First-principles data

Formula	Case	Functional	Mean Born effective charge of Zn (perpendicular to c) [e]	Mean Born effective charge of Zn (along c) [e]	Mean Born effective charge of Mg (perpendicular to c) [e]	Mean Born effective charge of Mg (along c) [e]	Mean Born effective charge of Sr (perpendicular to c) [e]	Mean Born effective charge of Sr (along c) [e]
Sr-substituted wurtzite Zn₀.₆₇Mg₀.₃₃O (16.7% cation-site substitution)	zero pressure, one Zn₂₄Mg₁₆Sr₈O₄₈ SQS	r2SCAN+rVV10	1.99	2.03	1.88	1.97	2.34	2.37